Computed values

According to GGA-PBEsol, orthorhombic Ti2TaHfN4 (space group Pmmm) has a volume of 10.2 Å³/atom.

At the HSE level, rhombohedral In2S (space group R-3m) shows a volume of 25.5 Å³/atom.